{"formula": "GaAlAs₂ in the P-4m2 structure with 3.12% substitution of Al by C (3.4×10²⁰ cm⁻³)", "case": "ordered alloy phase, periodic dopants in the neutral charge state, undoped r2SCAN lattice vectors, spin-orbit effects omitted", "xc": "LAK on r²SCAN geometries", "remark": "not checked against measurements", "percentage contribution of carbon to the conduction band minimum (CBM) [%]": 1.5, "energy of the minority-spin conduction band edge relative to the majority-spin edge [eV]": 0.019}